Formula; Symmetry; System; Theory; Lattice thermal conductivity along the a axis within a single 100 nm grain [W/m·K]; Lattice thermal conductivity κL of an individual 100 nm crystallite along the b axis [W/m·K]; c-axis lattice thermal conductivity of a single 100 nm grain [W/m·K]
double perovskite La2NiO6Ti; -; at T = 600 K; r²SCAN+U; 1.9; 1.7; 1.9
Ga5P3Te3; Pmm2; at 600 K; r²SCAN+rVV10; 4.2; 1.6; 1.8
Cs4O4Zr; P21/c; at T = 300 K; r²SCAN+rVV10; 0.52; 0.53; 0.60
AsCdPSi; Cc; at T = 300 K; r2SCAN; 3.4; 2.9; 3.4
Co3B7O13I; R3c; at 600 K; r²SCAN+U; 2.9; 2.9; 3.2
Ba4Sn3O10; I4/mmm; at 300 K; r2SCAN; 4.8; 4.8; 1.9
CrMnO6Sc2; P21/c; at T = 600 K; r²SCAN+U; 3.6; 4.2; 2.7
RbS2Tm; R-3m; at T = 600 K; r²SCAN+rVV10; 2.2; 2.2; 1.2
NdS2 (neodymium disulfide); P21/c; at T = 600 K; r2SCAN; 1.2; 1.4; 1.3
Sb2Te3 (antimony tritelluride); P-3m1; at T = 300 K; r²SCAN+rVV10; 1.6; 1.6; 0.35
GeO8SrV2; C2/c; at T = 300 K; r2SCAN; 1.8; 3.0; 1.9
mullite-type Al2Bi2Ga2O9; -; at T = 600 K; r2SCAN; 2.1; 2.3; 3.1
Ba3O9PtRuY; C2/m; at T = 600 K; r2SCAN; 1.1; 1.1; 1.1
Ca3FeRhO6; R-3c; at 300 K; r²SCAN+U; 2.9; 2.9; 5.2
MnGe2O6; P42/mnm; at 600 K; r²SCAN+U; 10; 10; 13
AlPSi; P3m1; at T = 600 K; r2SCAN; 21; 21; 16